Computed values

aluminum gallium oxide AlGaO3 [P-1], lead substituting for aluminum, 1 in 6 | PW91 (remark: doubtful) | cell spin magnetic moment 0.958 Bohr magnetons